DFT (PBE) predicts that InGaAl2P3As (space group Ima2, no. 46) has an energy of mixing from Ga2Al2P3As and In2Al2P3As in the Amm2 structure of 7.529 meV/atom.
DFT (PBEsol) predicts that InGa3Al4P6As2 (space group Cm) (remark: doubtful: it includes the strain energy of another functional's geometry) has an energy of mixing from Ga2Al2P3As and In2Al2P3As in the Amm2 structure of 6.150 meV/atom.